[transition-state theory on rev-vdW-DF2//r²SCAN+rVV10] non-crystalline SiO2 with 4.1 surface OH groups per square nanometer, reaction O-H* + Ru(EtCp)2 → O-Ru(EtCp)* + EtCpH (Ru(EtCp)2 = bis(ethylcyclopentadienyl)ruthenium) at a full inhibitor layer of bis(dimethylamino)dimethylsilane (bound by SiMe2(NMe2)2 + H* → SiC4H12N* + C2H7N; 2.1 per nm²), 10 Pa gas pressure, 1.45 nm² cell (remark: not checked against measurements; one patch of a glass that a learned potential made; the slab has a lower form; with estimated vibrations): Arrhenius activation energy at 250 °C, relative to the adsorbed state = 3.15 eV, log k (base 10, k in s⁻¹) for the surface reaction from the adsorbed state at 250 °C = -19.3, log10 of the rate constant of the reverse reaction in s⁻¹ at 250 °C = 7.1, log10 γ (γ = reaction probability per collision) at 250 °C = -31.4